Task: estimate the harmonic transition-state theory on r2SCAN+rVV10//rev-vdW-DF2 result for the reaction HCOOH* → HCO* + OH* on Ru(0001) precovered with 4.9 C2H5 per nm² (1.02 nm² cell) (remark: the same calculation in rev-vdW-DF2 missed its lab check on clean surfaces' barriers; the layer has a lower arrangement that the search missed; the search may have missed a lower arrangement of the layer; any barrier to entering the layer is left out).
Answer: log10 γ (reaction probability per gas-phase collision with the surface, no blocking by the layer, 300 °C) -0.1

Q: What does harmonic transition-state theory on rev-vdW-DF2 give for the reaction CH3OH* → CH3* + OH* on Mo(321) precovered with 1.8 acac per nm² (1.67 nm² cell, acac: acetylacetonate) (remark: this method missed its lab check on clean surfaces' barriers; the layer has a lower arrangement that the search missed; the program warned about an electronic state; any barrier to entering the layer is left out)?
A: The log10 γ (reaction probability per gas-phase collision with the surface, no blocking by the layer, 300 °C) is -0.6.